Calculated properties

formula & space group & theory & result \\
\hline
monoclinic Ca$_{2}$NiNb$_{2}$O$_{8}$ & C2/c & r2SCAN+U & NN Nb–O separation 1.85 Å; NN Ni–O separation 2.08 Å; NN Ca–O separation 2.21 Å \\
hexagonal ZrMn$_{6}$Ge$_{6}$ & P6/mmm & DFT (r2SCAN) & NN Mn–Ge separation 2.51 Å; NN Ge–Ge separation 2.62 Å; NN Zr–Ge separation 2.76 Å \\
orthorhombic W$_{2}$RuB$_{2}$ & Immm & DFT (r2SCAN) & NN B–B separation 1.78 Å; NN Ru–B separation 2.17 Å; NN W–B separation 2.31 Å \\
rhombohedral KSr$_{3}$PtO$_{6}$ & R-3c & DFT (r2SCAN) & NN Pt–O separation 2.02 Å; NN K–O separation 2.57 Å; NN Sr–O separation 2.57 Å \\
Mg6Ag10Ga & P-31m & DFT (r2SCAN) & NN Mg–Ag separation 2.74 Å; NN Ag–Ag separation 2.82 Å; NN Mg–Ga separation 2.98 Å \\
CuPd3O6 & Cmmm & r2SCAN+U & NN Pd–O separation 1.94 Å; NN Cu–O separation 2.10 Å \\
CsAg2Br2F & P21/m & r2SCAN+rVV10 & NN Ag–F separation 2.36 Å; NN Ag–Br separation 2.69 Å; NN Cs–F separation 2.84 Å \\
Li5Ce3S8 & R-3m & DFT (r2SCAN) & NN Li–S separation 2.71 Å; NN Ce–S separation 2.73 Å \\
tetragonal AgInSnBr$_{6}$ & P4$_{2}$nm & r2SCAN+rVV10 & NN In–Br separation 2.70 Å; NN Ag–Br separation 2.81 Å; NN Sn–Br separation 2.93 Å \\
triclinic OsP$_{3}$O$_{9}$ & P-1 & DFT (r2SCAN) & NN P–O separation 1.49 Å; NN Os–O separation 2.04 Å \\
orthorhombic KLiI$_{2}$ & Cmcm & r2SCAN+rVV10 & NN Li–I separation 2.73 Å; NN K–I separation 3.50 Å \\
monoclinic HfIr$_{2}$ & C2/m & DFT (r2SCAN) & NN Hf–Ir separation 2.75 Å; NN Ir–Ir separation 2.76 Å \\
rhombohedral Sc$_{4}$HfAl$_{2}$ & R-3m & DFT (r2SCAN) & NN Sc–Al separation 2.81 Å; NN Sc–Hf separation 2.98 Å \\
tetragonal BaIrGe$_{3}$ & I4mm & DFT (r2SCAN) & NN Ir–Ge separation 2.46 Å; NN Ba–Ge separation 3.35 Å \\
cubic TiCoIrSn & F-43m & DFT (r2SCAN) & NN Co–Sn separation 2.70 Å; NN Ir–Sn separation 2.70 Å; NN Ti–Co separation 2.70 Å \\
Ba3La2PuTe6 & C2/m & r2SCAN+rVV10 & NN Pu–Te separation 3.23 Å; NN La–Te separation 3.25 Å; NN Ba–Te separation 3.44 Å \\
Mg2Cu2In & P4/mbm & DFT (r2SCAN) & NN Cu–Cu separation 2.52 Å; NN Mg–Cu separation 2.70 Å; NN Cu–In separation 2.75 Å \\
cubic Sc$_{4}$PdAl & F-43m & DFT (r2SCAN) & NN Sc–Pd separation 2.69 Å; NN Al–Al separation 2.92 Å; NN Sc–Al separation 3.03 Å \\
tetragonal Sr$_{2}$IrO$_{4}$ & I4/mmm & DFT (r2SCAN) & NN Ir–O separation 1.96 Å; NN Sr–O separation 2.42 Å \\
Pd6ZnSi & I4/mmm & DFT (r2SCAN) & NN Pd–Si separation 2.53 Å; NN Pd–Zn separation 2.53 Å; NN Pd–Pd separation 2.80 Å \\
Eu2Cu(SO4)2(TeO3)2 & P-1 & r2SCAN+U & NN S–O separation 1.46 Å; NN Te–O separation 1.89 Å; NN Cu–O separation 1.94 Å; NN Eu–O separation 2.34 Å \\
tetragonal CeNiAs$_{2}$ & I4/mmm & DFT (r2SCAN) & NN Ni–As separation 2.37 Å; NN As–As separation 2.85 Å; NN Ce–As separation 3.05 Å \\
BaSrW2O8 & I-4m2 & DFT (r2SCAN) & NN W–O separation 1.78 Å; NN Sr–O separation 2.60 Å; NN Ba–O separation 2.63 Å \\
K2NaNpBr6 & P21/c & r2SCAN+rVV10 & NN Np–Br separation 2.88 Å; NN Na–Br separation 2.90 Å; NN K–Br separation 3.25 Å \\
triclinic C$_{5}$H$_{6}$ClNO$_{5}$ & P-1 & r2SCAN+rVV10 & NN H–O separation 0.98 Å; NN H–N separation 1.02 Å; NN C–H separation 1.08 Å; NN C–O separation 1.34 Å; NN O–Cl separation 1.44 Å \\
Fe2RhPt & I4/mmm & DFT (r2SCAN) & NN Fe–Pt separation 2.63 Å; NN Fe–Rh separation 2.63 Å \\
cubic KLi$_{3}$Pa$_{4}$O$_{12}$ & Im-3 & DFT (r2SCAN) & NN Li–O separation 2.16 Å; NN Pa–O separation 2.18 Å; NN K–O separation 2.92 Å \\
orthorhombic TiNb$_{4}$B$_{6}$ & Cmmm & DFT (r2SCAN) & NN B–B separation 1.74 Å; NN Nb–B separation 2.36 Å; NN Ti–B separation 2.43 Å \\
cubic ScMgAl$_{4}$ & F-43m & DFT (r2SCAN) & NN Al–Al separation 2.68 Å; NN Mg–Al separation 3.14 Å; NN Sc–Al separation 3.14 Å \\
monoclinic Na$_{3}$SmDy$_{2}$S$_{6}$ & C2/m & DFT (r2SCAN) & NN Dy–S separation 2.75 Å; NN Sm–S separation 2.80 Å; NN Na–S separation 2.89 Å \\
rhombohedral PaSc$_{3}$Tc$_{3}$ & R3m & DFT (r2SCAN) & NN Pa–Tc separation 2.45 Å; NN Sc–Tc separation 2.75 Å \\
monoclinic PuPO$_{4}$ & P2$_{1}$/c & DFT (r2SCAN) & NN P–O separation 1.53 Å; NN Pu–O separation 2.41 Å \\